crystal; symmetry; functional; result
Li3Cr5MoF18; P321, no. 150; r²SCAN+U; formation energy per atom -2.9 eV/atom
NaNb3O6; P6322; DFT-r2SCAN; V/N 14 Å³/atom
BaEu2SiO5; I4/mcm, no. 140; DFT-PBE; calculated energy band gap 0.3 eV
TlLaMnO4; P4/nmm, no. 129; DFT-HSE06; E_g^HSE06 0.86 eV
Mn2Ir4AlGe; P4/mmm, no. 123; DFT-r2SCAN; magnetic moment per atom 1.1 μB/atom
CsHgPO4; C2, no. 5; r²SCAN+rVV10; magnetic moment per atom 0.0 μB/atom
Ca2TiTaO6; P21/m, no. 11; r²SCAN+U; calculated smallest direct gap 0.98 eV
Ca2AgZn; Fm-3m, no. 225; DFT-r2SCAN; V/N 25 Å³/atom